Computed values

PBE0-D3(BJ) run on the gas-phase reaction Mn(CO)4 → Mn(CO)3 + CO (remark: a ground state's spin is unsure) finished: Mn-L bond length in the reactant (L = leaving ligand, bound through C) = 1.845 Å, total Mayer-Wiberg bond order to the leaving ligand = 0.83, relaxed force constant of the bond that breaks = 236 N/m, Σq_Bader over the atoms of the leaving ligand, reactant state = -0.23 e, non-ZPE-corrected dissociation energy to fragments in their unrelaxed geometries = 174 kJ mol⁻¹